{"formula": "orthorhombic strontium copper oxide Sr2CuO3", "sg": "Immm, orthorhombic", "case": "-1% equibiaxial strain in (010)", "xc": "PET-OMAD-S (machine-learned potential)", "remark": "without LO-TO splitting", "top zone-centre optical mode [cm⁻¹]": 503}